Simulation summary

Formula & Symmetry & Method & Result \\
\hline
monoclinic Cs$_{2}$Li$_{2}$ThSe$_{4}$ & C2/m & r²SCAN+rVV10 & shortest Li–Se distance 2.56 Å; shortest Th–Se distance 2.90 Å; shortest Cs–Se distance 3.64 Å \\
tetragonal Fr$_{2}$ScF$_{5}$ & P4/mmm & r2SCAN & energy above the ground-state hull 0.0 meV per atom; D$_{calc}$ 5.01 g/cm^3; formation energy with SOC -3.639 eV atom⁻¹ \\